First-principles data

Calculations on a top Hf atom (originally bonded to 6 O) carrying 3 CH3COO (the surface has 3 H on its O atoms) on HfO2(-111) (monoclinic phase, bare surface) (cell area 1.31 nm²) with r2SCAN+rVV10 (remark: a state may be metastable) yield a Bader net atomic charge (NAC) of Hf of 2.76 e, a total Bader charge on the ligands of -2.24 e, an outward shift of the Hf atom of 0.05 Å, a bond length from the Hf atom to its nearest bonded surface atom of 2.05 Å and a CN of Hf to the surface (remaining bonds, excluding ligands) of 5.
Calculations on Hf on Al's site in ScAl7N8 (Cm) (an ordered alloy, on the 2a site with 4 N neighbours at a mean 1.91 Å) with r2SCAN meta-GGA yield a QTAIM charge of the Hf atom with the defect in the +1 charge state of 2.34 e.
Calculations on Hf_Mo defect in a free-standing 2H-MoSe2 monolayer with HSE06 hybrid DFT (remark: such sites, shapes and spins missed their lab check) yield a Bader partial charge on the Hf atom, cell charge -1 of 1.87 e, a total spin magnetization for charge state -2 of 0.0 μB, a shortest Hf–Se bond length, charge state -2 of 2.61 Å and a Bader partial charge on the Hf atom, cell charge -2 of 1.85 e.
Calculations on the point defect Hf_Al in YAl3N4 (yttrium aluminum nitride) (Cm) (ordered alloy, Wyckoff position 2a, coordinated by 4 N at an average distance of 1.95 Å) with r2SCAN meta-GGA yield a QTAIM charge of the Hf atom with the defect in the +1 charge state of 2.33 e.